First-principles data

## KRbLi<sub>2</sub>ZrTe<sub>4</sub> (P2, No. 3)
B1WC results
calculated energy band gap: 2.41 eV

## TiTaWCu (F-43m, No. 216)
LDA results
calculated energy band gap: 0.00 eV